First-principles data

A substitutional Si impurity at the Al site (site 1 of 5) in Ni-Ag-Al compound NiAg4Al5 (Pm) (1 in 20) was studied in HSE06 hybrid DFT, where its energy of substitution equals 1.09 eV. Within PET-OMat-S+D3(BJ) (machine-learned potential), a substitutional Si impurity at the S site in beta-gallium(II) sulfide (P6_3/mmc) (1 in 16) is found to have an energy of substitution of 3.56 eV. A substitutional La impurity at the Ba site (9-fold site) in barium digermanide (BaGe2) (Pnma) (1 in 16) was studied in rMS-RPBEl (remark: doubtful: it includes the strain energy of another functional's geometry), where its energy of substitution equals 0.38 eV. A substitutional Ga impurity at the Al site (3-fold site) in Ba-Al compound Ba3Al5 (P6_3/mmc) (1 in 20) was studied in r2SCAN+SOC, where its energy of substitution equals -0.50 eV.